Simulation summary

Q: What does revTPSS give for a V$_{P}^{0}$ center (site 1 of 6) in Al3 Ga1 In2 P6 [P3m1, trigonal] (36-site supercell) (remark: doubtful)?
A: The net spin moment of the cell is 0.250 μB and the largest spin moment on one atom is 0.028 μB.

Q: What does HSE06 hybrid DFT give for Sr substituting for K (6-fold site) in K4PtP2 [R-3m] (1 in 16) (remark: doubtful: a missing or small moment may come from starting with too little spin, or none)?
A: The density of states within about 0.4 eV of the Fermi level is 0.559 states/eV per atom.

Task: estimate the PET-OMAD-S (machine-learned potential) result for a Nb$_{Sc}$ center in In3 Sc2 Zn3 [Pmmm, orthorhombic] (1 of 8 replaced).
Answer: substitution energy 0.9 eV

Q: What does GGA-PBEsol give for the (110) surface of CaLa4Au5 [P4/mmm] (10.4 Å film)?
A: The density of states within about 0.2 eV of the Fermi level is 0.841 states/eV per atom.

Q: What does GGA-PBEsol give for a Zr$_{Gd}$ center in Gd1 Rb1 Te4 [P4/nbm, tetragonal] (1 of 4 replaced)?
A: The substitution energy is 1.4 eV.

Task: estimate the r2SCAN meta-GGA result for the (110) face of O1 Ta1 [Pm$\bar{3}$m, cubic] (t$_{film}$ = 15.8 Å).
Answer: density of states within about 0.2 eV of the Fermi level 0.408 states/eV per atom

Q: What does HSE06+D3 give for an atomically thin sheet of Sb1 Si1 Te3 [R$\bar{3}$, rhombohedral] (layer count 4)?
A: The electron affinity is 3.9 eV.

Task: estimate the BEEF-vdW result for Hf3 Pb1 [Pm$\bar{3}$m, cubic].
Answer: Poisson's ratio (Hill average) 0.319, longitudinal speed of sound in a polycrystal 3.445 km/s, transverse speed of sound in a polycrystal 1.776 km/s and elastic Debye temperature 209.6 K

Q: What does HSE06 hybrid DFT give for a W$_{Ir}$ center in B2 IrAl (1 of 16 replaced) (remark: doubtful: a missing or small moment may come from starting with too little spin, or none)?
A: The density of states within about 0.4 eV of the Fermi level is 0.159 states/eV per atom.

Q: What does PBEsol+U give for the (001) face of InVO$_4$-V (t$_{film}$ = 9.8 Å)?
A: The ionization potential is 6.7 eV.

Task: estimate the MS-B86bl result for a V$_{Na}^{0}$ center in Mn1 Na1 O4 [P2$_1$/c, monoclinic] (24-site supercell).
Answer: net spin moment of the cell 1.001 μB and largest spin moment on one atom 0.329 μB

Task: estimate the PBEsol0 result for a Te$_{Cd}^{0}$ center in ordered Cd$_{0.25}$Zn$_{0.75}$Se$_{0.5}$Te$_{0.5}$ [R3m, rhombohedral] (32-site supercell).
Answer: calculated widest gap near the Fermi level 1.634 eV and calculated gap between filled and empty levels 1.634 eV